crystal & system & theory & remark & length of the Zn–C bond [Å] & bond length between adsorbate Zn and surface Si [Å] & bond length between adsorbate Zn and surface Ti [Å] & height along the surface normal, measured from the adsorbate-free slab's topmost heavy atom [Å] \\
\hline
bare C54-TiSi2(001) & Zn atom (bonded to 2 C, and to 2 Si and 2 Ti of the surface) of intact adsorbed ZnEt2, coverage 0.64 per nm² & r2SCAN+rVV10 & the thin slab distorts; the surface is metastable, as it has a lower form & 2.04 & 2.42 & 2.76 & 1.7 \\